{"compound": "Ga6Fe6Zr", "space_group": "Immm", "method": "PBE", "highest spin magnetic moment among all atomic sites [Bohr magnetons]": 1.930}
{"compound": "V2TiNaO6", "space_group": "Cm", "method": "r2SCAN", "highest spin magnetic moment among all atomic sites [Bohr magnetons]": 1.514}
{"compound": "Fe8VSr4O17", "space_group": "C2", "method": "PBE+U", "highest spin magnetic moment among all atomic sites [Bohr magnetons]": 4.290}
{"compound": "MnHgS2", "space_group": "P3m1", "method": "r2SCAN", "remark": "not the ground state", "highest spin magnetic moment among all atomic sites [Bohr magnetons]": 4.330}
{"compound": "Rb3CoNiO4", "space_group": "Cmcm", "method": "PBE+U", "highest spin magnetic moment among all atomic sites [Bohr magnetons]": 1.790}
{"compound": "SrNi2AuGa", "space_group": "P4/nmm", "method": "PBE", "highest spin magnetic moment among all atomic sites [Bohr magnetons]": 0.000}
{"compound": "Au6NiK4Ge2", "space_group": "R-3m", "method": "PBE", "highest spin magnetic moment among all atomic sites [Bohr magnetons]": 0.000}
{"compound": "VHfO4", "space_group": "P-4m2", "method": "r2SCAN", "highest spin magnetic moment among all atomic sites [Bohr magnetons]": 1.071}
{"compound": "CrKCs2F7", "space_group": "P4/mbm", "method": "PBE+U", "highest spin magnetic moment among all atomic sites [Bohr magnetons]": 2.000}
{"compound": "VTi2Hf2N5", "space_group": "Imm2", "method": "LDA", "remark": "doubtful", "highest spin magnetic moment among all atomic sites [Bohr magnetons]": 0.000}
{"compound": "Ni4TlNa3F12", "space_group": "Amm2", "method": "PBE+U", "highest spin magnetic moment among all atomic sites [Bohr magnetons]": 1.830}
{"compound": "MnZr5Sb9", "space_group": "P4/n", "method": "PBE", "highest spin magnetic moment among all atomic sites [Bohr magnetons]": 3.310}